Computed values

According to DFT (r2SCAN), CrB-type YbSi has a net magnetic moment of 0.0 μB/atom.